Simulation summary

- TiN(001)/m-HfO2(010)/TiN(001) (+3.7 O/nm²), O atom (bonded to 3 Hf at 2.00 to 2.08 Å; 3.1 Å from the defect's centre; 4.4 Å into the monoclinic HfO2(010) from the electrode's outer plane) at interstitial O (1.7 Å into the monoclinic HfO2(010) from the electrode's outer plane) in a stack: LAK ΔSCF on r2SCAN geometries (remark: atoms' shifts narrowly missed their lab check; one small model of the interface; includes a wider rearrangement of the stack; the shift's zero is unsure by a few tenths of an eV) BE(O 1s) − mean BE(O 1s in defect-free monoclinic HfO2(010), 3–5.5 Å from the metal) -0.15 eV
- hydrogen interstitial (H_i) in amorphous In-Ga oxide with In:Ga = 3:1, simulation cell of 180 atoms, sample ID 7: DD-PBE0 (remark: a learned potential made the glass; not checked against measurements) charge transition level ε(+1/-1) below the CBM using the lowest-energy site of each charge state (-1 state restricted to the hydride) -0.84 eV, Ec − E(+1/-1), lowest-energy site for each charge state -0.59 eV
- surface dissociation step Al(C2H5)F2* + * → Al(C2H5)F* + F* on Al/Co-terminated CoAl(110): RPBE//rev-vdW-DF2 (remark: this method puts whole depositions too far uphill) reaction energy with each species adsorbed separately 0.60 eV
- C on Si's site near the interface of nitrided SiO2 on 4H-SiC(11-20), 3.7 Å into the 4H-SiC from interface 2, at a site bonded to 4 C: hybrid DFT (HSE06) (remark: one site in one model) spin-only total magnetic moment of the supercell, charge state 0 0.00 Bohr magnetons, minimum bond length at the C atom (C–C bond), charge state 0 1.654 Å, atomic charge of C in the intrinsic atomic orbital basis, charge state 0 0.09 e
- symmetric Σ5 [001] tilt grain boundary on the (310) plane of CsCl-type NiAl containing Cu in place of Ni, areal solute density 3.86 atoms/nm²: PBEsol + Landauer transport (remark: the same calculation in r2SCAN missed its lab check on pure metals' clean boundaries; may not be converged) impurity-induced excess boundary resistance (resistance × area) 0.020 fΩ m², area-normalized resistance 0.576 fΩ m², R̄ 36.7 %, specific Landauer conductance (per unit area) 0.6374 ×10¹⁵ S/m²
- unsupported 8-cation-layer HfO2 (-101) slab cleaved from the monoclinic P21/c phase, with 1 adsorbed HF per face in a 35 Å² surface unit cell: one-shot HSE06 on r2SCAN+rVV10 orbitals and geometries (remark: this method missed its lab check; sensitive to the arrangement of H; the k-mesh can miss a band edge) ionization energy from the bulk VBM averaged over both surfaces 8.41 eV
- low-density amorphous structure of InGaZnO4 at 5.53 grams per cubic centimetre, O atom (bonded to 2 In and 2 Zn at 1.93 to 2.43 Å), pristine, quenched model 1: DFT (r2SCAN) (remark: such values missed their lab check; a learned potential made the glass) ¹⁷O quadrupole coupling constant (C_Q) 1.82 MHz, ηQ 0.23
- AlN(0001), with OH on three in four of the top Al atoms and H2O on the rest, etch step *Al + *OH + HF(g) → *Al-F + H2O(g) (HF turning OH into H2O), 1.00 nm² cell: RPBE//r2SCAN+rVV10 (remark: not checked against measurements; the polar slab has an unscreened field; the surface is metastable, as it has a lower form) reaction energy from the separated reactants to the separated products -0.63 eV, energy of the adsorbed products relative to the separated reactants, before desorption -0.01 eV, desorption energy of the volatile product -0.62 eV
- gas-phase reaction BCl(OH)2 → BCl(OH) + OH: a collision-limit estimate on ωB97M(2)//PBE0-D3(BJ) (remark: not checked against measurements) upper bound on log10(k∞/s⁻¹) at 200 °C -49.2, upper bound on log10(k∞/s⁻¹) at 300 °C -37.3, upper bound on log10(k∞/s⁻¹) at 400 °C -29.0
- gas-phase dissociation Al(hfac) → Al + hfac, hfac: hexafluoroacetylacetonato: ωB97M-V//ωB97X-D3(BJ) (remark: not checked against measurements) bond dissociation energy D_0 5.34 eV
- Si32P4O74 supercell representing PSG with Si/P = 8, reaction Si-O + H2 → Si-H + H-O of one molecule with one Si-O bond, a single typical 1.62 Å bond between the attacked Si (bound to 4 O) and the leaving O (bound to 2 Si, bond angle 137°): PBE0-D3(BJ) on r2SCAN+rVV10 geometries (remark: not checked against measurements; the glass is a bond-switching model) energy of the unreacted molecule adjacent to the bond vs. the isolated molecule and guest-free glass 0.03 eV
- polar orthorhombic (Pca21) Hf0.5Zr0.5O2 with La on 12.5% of the cation sites, Ge on 6.25% of the cation sites and compensating vacancies on 3.12% of the O sites, stress-free, one quasi-random Hf13Zr13La4Ge2O62 cell: r2SCAN+rVV10 effective coordination number around La 6.9, average bond length of La 2.415 Å, effective coordination number around Hf 6.5, average bond length of Hf 2.127 Å, effective coordination number around Zr 6.2, average bond length of Zr 2.131 Å
- BBr3 + HCl → BBr2Cl + HBr (gas-phase protonolysis): transition-state theory with Eckart tunneling on PBE0-D3(BJ)//ωB97X-D3(BJ) (remark: the same calculation in ωB97M-V missed its lab check on rates) log10 of the high-pressure-limit rate constant (cm³ molecule⁻¹ s⁻¹) at 100 °C -22.4, log10 of the high-pressure-limit rate constant (cm³ molecule⁻¹ s⁻¹) at 200 °C -20.4, log10 of the high-pressure-limit rate constant (cm³ molecule⁻¹ s⁻¹) at 300 °C -19.0, log10 of the high-pressure-limit rate constant (cm³ molecule⁻¹ s⁻¹) at 400 °C -18.0
- a-Al2O3 slab with 7.2 surface OH per nm², reaction Ru(tmm)(CO)3 → Ru(tmm)(CO)2* + CO (Ru(tmm)(CO)3 = tricarbonyl(trimethylenemethane)ruthenium) at a full inhibitor layer of acetic acid (bound by AcOH + OH* → C2H3O2* + H2O; 5.4 per nm²), less one molecule per cell,, 1.11 nm² supercell, gas pressure 10 Pa: transition-state theory on HSE06-D3(BJ)//r2SCAN+rVV10 (remark: not checked against measurements; from a constrained structure, not a true saddle; one patch of a glass that a learned potential made; the reference layer relaxed to a lower form; the slab has a lower form; with estimated vibrations) log10 k_fwd (k_fwd in s⁻¹, adsorbed reactant) at 250 °C -19.3
- clean AlAs(110), band of the bend of AsH bonded to Al and C (mixed with the skeletal bend at C bonded to As and three C; the lower in wavenumber of 2 such; one mode per cell) at the reacting site after the step AsH2C(CH3)3(g) → AsHC(CH3)3* + H* (at two bonded surface atoms (bare Al and bare As)), 1.4 nm² supercell: r2SCAN+rVV10 (remark: not checked against measurements; the product may have lower forms) out-of-plane IR intensity per cell 1.2 km/mol
- additional H atom in a-Ti37Al27C36, in one cell, at the highest saddle of the easiest endless path, with nearby atoms Al 1.78, Ti 1.89, Ti 2.19 Å away: DFT (r2SCAN) (remark: a learned potential made the glass) imaginary vibrational frequency of H in the fixed host (lowest of three modes) 331 cm⁻¹, middle of the three H normal-mode frequencies in a rigid host 878 cm^-1, highest of the three normal-mode frequencies of hydrogen in a rigid host 1389 cm^-1